Compound, Space group, System, Method, Remark, Result
4H-CSi, -, "defect pair of a magnesium atom occupying a silicon lattice site and a phosphorus atom occupying a carbon lattice site (Mg(Si)–P(C)), 4H structure, net charge +2, C3v-symmetric geometry", RPBE at r2SCAN's lattice, the ground state's spin is unsure, average distance between the defect Mg atom and 3 neighboring C atoms 2.080 angstrom
pristine Ge(100) in the p(2×2) asymmetric-dimer structure, -, "band of the Ge-Si stretch of Si bonded to three C and Ge (mixed with the motion of the slab's own bonds; one mode per cell) at the reacting site after the step SiMe3(NMe2) → SiMe3* + NMe2*, in-plane cell area of 1.3 nm²", PBEsol, the product may have lower forms, average length of the stretching bonds 2.403 angstrom
amorphous indium zinc oxide with an atomic In:Zn ratio of 1:1, -, "O atom (bonded to 1 In and 3 Zn; 3.14 Å from the defect) at an O vacancy with one H 2.3 Å away (charge -1; as H on metal; the missing O was bonded to 1 In and 3 Zn; the metals nearest to the vacant site are In at 1.9 Å, Zn at 2.0 Å, Zn at 2.2 Å, Zn at 2.2 Å and In at 3.0 Å)", HSE06 on r2SCAN geometries, "such values missed their lab check; a learned potential made the glass; it may ionize in a larger cell; metals trap two of the electrons, and in HSE06 such forms are almost never as stable as charge +1", ¹⁷O quadrupolar coupling constant C_Q -2.09 MHz
gaseous Co(OH)2, -, name: dihydroxocobalt, G0W0@ωB97X-D3(BJ)//ωB97X-D3(BJ), not checked against measurements, "BE of occupied level 13 (levels counted from the highest, degeneracies grouped) 16.2 eV; BE of occupied level 14 (levels counted from the highest, degeneracies grouped) 17.3 eV; BE of occupied level 15 (levels counted from the highest, degeneracies grouped) 17.7 eV; BE of occupied level 16 (levels counted from the highest, degeneracies grouped) 30.1 eV"
clean RuAl(110) surface, -, "ordered monolayer of the amine C12H27N (R-NH2 → RNH2*, R = dodecyl), Γ = 3.19 molecules nm⁻², 2/cell", optB88-vdW on rev-vdW-DF2 geometries, this kind of calculation missed its lab check; r2SCAN+rVV10's magnetism here may be an artefact; such changes were mostly too negative; noisy by about 0.05 eV, overlayer-induced change in work function ΔW -2.31 eV
"initially bare Rh(100), after adsorbing 13.9 N per nm²", -, "reaction 1/2 N2(g) → N(surface), 1.15 nm² cell", RPBE//r2SCAN+rVV10, "r2SCAN+rVV10 missed its lab check; a rebuilt layer, which a real surface needn't reach; r2SCAN+rVV10's magnetism here may be an artefact", "mean energy of reaction for building up this coverage from zero 0.59 eV; avg. reaction energy, initial coverage 10.5 nm⁻², final coverage as stated 1.34 eV"
Si(001)/SiO2/HfO2 stack, -, "O vacancy (charge 0; 0.1 Å into the amorphous HfO2 from the SiO2/HfO2 interface nearest the channel's upper face; nearest its centre are Si at 1.3 Å, O at 1.7 Å and Hf at 2.1 Å) in a stack", PBEsol on HSE06 geometries, atoms' shifts narrowly missed their lab check; one small model of the interface; includes a wider rearrangement of the stack; atoms move off their sites, initial-state contribution to the defect-induced Si 2p binding-energy shift of an atom 1.3 Å from the defect's center -0.31 eV; initial-state contribution to the defect-induced O 1s binding-energy shift of an atom 1.7 Å from the defect's center 0.82 eV; initial-state contribution to the defect-induced Hf 4f binding-energy shift of an atom 2.1 Å from the defect's center -0.19 eV; initial-state contribution to the defect-induced O 1s binding-energy shift of an atom 2.4 Å from the defect's center 0.13 eV; initial-state contribution to the defect-induced Hf 4f binding-energy shift of an atom 2.5 Å from the defect's center 0.37 eV; initial-state contribution to the defect-induced O 1s binding-energy shift of an atom 2.6 Å from the defect's center -0.36 eV
HfO4Zr, Pc, "defect pair of a scandium atom occupying a hafnium lattice site and an yttrium atom occupying a zirconium lattice site (Sc(Hf)–Y(Zr)), polar orthorhombic phase, Hf and Zr in alternate (001) planes, charge -1, spin 1/2, about C1 symmetry, nucleus: Zr with 7 O at 1.99 to 2.27 Å, 3.13 Å from the atom with the most spin", HSE06, this charge is never the stable one; the isotropic part is numerically unsure by about 3 MHz; the isotropic part lacks core polarization, ⁹¹Zr hyperfine interaction tensor eigenvalue closest to zero 2.00 MHz; ⁹¹Zr principal hyperfine coupling constant of intermediate magnitude 2.47 MHz; ⁹¹Zr hyperfine interaction tensor eigenvalue of greatest magnitude 2.56 MHz
amorphous 5:1:3 indium-gallium-zinc oxide, -, "O atom (bonded to 4 In; 2.97 Å from the defect) at interstitial H (charge +1; as a hydroxyl; nearest metals Zn at 2.6 Å, In at 2.6 Å, In at 2.7 Å, In at 2.7 Å and In at 2.8 Å)", r2SCAN, such values missed their lab check; a learned potential made the glass, ¹⁷O quadrupolar coupling constant C_Q 1.74 MHz; EFG asymmetry parameter η 0.18
Ge_Mo substitutional defect in amorphous Mo2C, -, "sample mean, one value per site", r2SCAN, a learned potential made the glass, Bader charge on the Ge atom -0.42 e; volume of the Bader basin of Ge 15.6 Å³; on-site magnetic moment of Ge 0 μ_B; NN distance around Ge 2.54 angstrom
t-HfO2:Nd (P42/nmc) with 6.25% Nd on the cation sublattice and 1.56% charge-compensating V_O on the O sublattice, -, "epitaxially strained to the (001) plane of the polar phase at 0% biaxial strain, in its own lowest-energy orientation, single Hf30Nd2O63 SQS", r2SCAN+rVV10, "this method missed its lab check; the tetragonal cell is distorted, and is tetragonal only on average", "⟨ε^S⟩, static relative permittivity 29.3; strain-clamped static relative permittivity normal to the film, fourfold axis perpendicular to the film normal 29.1; smallest principal value of εr^S (static) 24.4; intermediate principal static dielectric constant at constant strain 28.7; ε_max^S (static, largest principal value) 34.8"
amorphous InGaZnO4 with 6.9 OH/nm², -, "band of the Zr-Cl stretch of Cl bonded to Zr (one mode per cell) at the reacting site after the step O-ZrCl3* + H2O → O-ZrCl2(OH)* + HCl (earlier: ZrCl4 binds at O-H and loses Cl as HCl), in-plane cell area of 1.2 nm²", rev-vdW-DF2, "such values missed their lab check in r2SCAN+rVV10; one small patch, and a learned potential made the glass; other bonds also changed, which the equation doesn't show; the product may have lower forms", ν̃_harm 390 1/cm
reaction 3/2 Al(C2H5)3(g) + IrCl(CO)3(g) → IrAl(s) + 1/2 Al(C2H5)Cl2(g) + 2 C2H4(g) + 2 C2H6(g) + 3 CO(g), -, -, CCSD(T) with measured sublimation enthalpies and rev-vdW-DF2's formation energy of the solid, -, ΔH_rxn(298 K) -1.53 eV
monoclinic HfO2, P21/c, "Te on O's site, charge +1, spin 1/2, on the O site with 3 Hf at a mean 2.08 Å, about C1 symmetry, nucleus: Te with 2 O at 2.43 to 2.63 Å and 4 Hf at 2.58 to 2.93 Å, part of the defect and with the most spin", HSE06, this charge is never the stable one; the isotropic part lacks core polarization; in a test radical the isotropic part was over 25% off the all-electron value, "smallest-magnitude principal value of the ¹²⁵Te hyperfine tensor 651 MHz; second-largest-magnitude principal hyperfine constant of ¹²⁵Te 675 MHz; ¹²⁵Te hyperfine coupling, principal component largest in absolute value -1567 MHz"
"ZrO2 (polar orthorhombic, No. 29) doped with Ga and V on 3.12% and 3.12% of the cation sites respectively", -, "stress-free, Zr30GaVO64 SQS supercell, one configuration", r2SCAN, not checked against measurements, Hill-averaged bulk modulus 183 GPa; arithmetic mean of the Voigt and Reuss shear moduli 91 GPa
gas-phase conversion of GeH2F2 to GeHF3 via protonolysis by HF with release of H2, -, -, PBE0-D3(BJ)//ωB97X-D3(BJ), -, heat of reaction ΔH at 298 K -51.8 kJ mol⁻¹
Nb7B4C4, Immm, "r2SCAN structure, axes a < b < c", r2SCAN + Boltzmann transport with a constant mean free path, not checked against measurements, "transverse orbital magnetoresistance ratio averaged over three axes for field times mean free path of 100 T nm 3.9 %; transverse orbital magnetoresistance ratio averaged over three axes for field times mean free path of 1000 T nm 94 %; orbital magnetoresistance with field parallel to current (average of three axes, B times mean free path = 100 T nm) 2.0 %; orbital magnetoresistance with field parallel to current (average of three axes, B times mean free path = 1000 T nm) 25 %"
reaction Hf(CH3)2Cp2* + H* → Hf(CH3)2(Cp)* + CpH* on Hf/N-terminated HfN(100), -, -, rev-vdW-DF2, "this method missed its lab check; an adsorbed state has a lower form, perhaps behind a barrier; the saddle is only one stage's, and another may be higher; a lower minimum lies just before the saddle; DFT didn't follow the whole path", barrier height from the separately adsorbed reactants 1.33 eV
interstitial carbon near the 4H-SiC(1-100)/SiO2 interface, -, "interface 1, site 2.4 Å inside 4H-SiC, bonding (1C, 2Si) at +2 and (1C, 3Si) at -2", r2SCAN, one site in one model; the defect moves or rebonds away from this site; its depth differs with its charge; the same calculation in HSE06 missed its lab check, +1/0 CTL referenced to the 4H-SiC VBM 1.15 eV; 0/-1 CTL referenced to the 4H-SiC VBM 2.00 eV
wurtzite AlN co-doped with Li (16.7% of cation sites) and P (16.7% of cation sites), -, "σ = 0, Al32Li8P8N48 SQS (one configuration), homogeneous P reversal, wurtzite → h-BN-like → inverted wurtzite", LDA, not checked against measurements, "energy barrier for polarization reversal 163.6 meV per formula unit; end-point energy difference of the switching path (final minus initial) at fixed dopant arrangement 4.5 meV per formula unit; c-axis spontaneous polarization, half the polarization change on switching 138.2 μC cm⁻²"
reaction Sc(CH3)Cp2* → ScCp2* + CH3* on Al/Sc-terminated Al3Sc(111), -, -, r2SCAN+rVV10//rev-vdW-DF2, "the same calculation in rev-vdW-DF2 missed its lab check; an adsorbate's ring lies on the surface, and has nearly left its metal", "intrinsic activation energy of the surface step, from the adsorbed reactant 0.27 eV"
C, Fd-3m, "vacancy of C next to a vacancy of C, net spin 1 μB at charge -1 and 0 μB at charge -2", r2SCAN, the spin is unsure; may be a broken-symmetry spin state; this method missed its lab check, (−2/−1) double acceptor level above the valence band 2.59 eV; (−2/−1) double acceptor level below the conduction band 1.77 eV
a Si dangling bond (backed by two Si and one O) near the interface of SiO2 on Si(001), -, "1.2 Å into the Si from interface 1, total charge 0, reaction: Si-H + HCl → Si-Cl + H2", HSE06, one path at one site in one model; not checked against measurements, barrier height for the reverse reaction 2.25 eV
Al on Hf's site in a stack of monoclinic HfO2(010) between TiN(001) electrodes with 7.5 more O per nm², -, "in m-HfO2, 8.5 Å from the outermost atomic plane of the electrode at interface 1, coordinated by 7 O, 9.4×10¹³ cm⁻²", HSE06, one site in one model, defect charge state q at the Fermi level of the electrode -1 e; Bader electrons gained by the electrode from the defect -0.39; d_min of the Al atom (bond to O) 1.870 angstrom; Q_Bader(Al) 2.59 e